## CdHg2Zn2Se5 [Imm2], (100) surface, 6.2 Å film
HSE06 results
surface energy σ: 0.3 J/m2

## 2H-TaSe2 [P63/mmc], Sb substituting for Se, 1 in 16
OFR2 results
remark: doubtful: it includes the strain energy of another functional's geometry
substitution energy: 2.1 eV